[AM05] tetragonal tungsten disilicide (space group I4/mmm), (110) facet, film 6.8 angstroms in thickness (remark: doubtful: it includes the strain energy of another functional's geometry): specific surface energy = 2.55 J m⁻²
[DFT-LDA] Mo4S4SeTe3 (space group P3m1), vanadium at the Mo position (next to 6 S), 8.33% V substitution (remark: doubtful): total magnetic moment per cell = 0.000 μ_B, max. atomic spin moment m_s = 0.000 μ_B
[r2SCAN+rVV10] BN (space group P-6m2), sheet, 1 layer: electron affinity (EA) = 0.86 eV; vs lab value: BN (cubic, F-43m): electron affinity -0.3 eV
[PBEsol+D3] Pb3Ge2Si (space group P3m1): N(E) within ~0.2 eV of E_F = 0.155 states/eV per atom
[GGA-PBE] Mg3CdZn4S8 (space group Pm), Al at the Zn position (site 3 of 4), 25% Al substitution: lattice parameter a = 6.777 angstrom, lattice parameter b = 4.082 angstrom, lattice parameter c = 12.89 angstrom, mean distance between the dopant and its 4 nearest neighbours = 2.338 angstrom, relative variation of the volume per atom = 1.525 %
[GGA-PBEsol] LaCuAl3 (space group I4mm), (100) facet, film 10.6 angstroms in thickness: calculated bandgap = 0.00 eV
[PET-MAD-S 1.6 (machine-learned potential)] CrWMoO9 (space group P2/m): K_0 = 170 GPa
[GGA-PBE] InGa2AlO6 (space group R3), neutral In vacancy, 40-atom cell, from the pure elements: formation enthalpy = 7.42 eV
[optB88-vdW] Sb2OS2 (space group C2/m), sheet, 2 layers: calculated smallest direct gap = 1.656 eV
[GGA-PBEsol] monoclinic cobalt diarsenide, (010) facet, film 11.6 angstroms in thickness: specific surface energy = 1.48 J m⁻²
[DFT-LDA] W2SSeTe2 (space group P3m1), Cl at the Te position (site 1 of 2), 1 out of 8 (remark: doubtful: it includes the strain energy of another functional's geometry): ΔE_sub = -0.46 eV
[GGA-PBEsol] Mg3ZnS3Se (space group Pmm2): conduction-band effective mass = 0.22 m0